Calculated properties

Crystal & Symmetry & Functional & Energy offset between the first and second valence bands [eV] \\
\hline
Bi1 I1 K2 O6 & Fm3̄m, no. 225 & r2SCAN meta-GGA & 0.13 \\
Br2 Cl2 Cs1 Ge1 Tl1 & I4mm, no. 107 & r2SCAN+rVV10 & 1.88 \\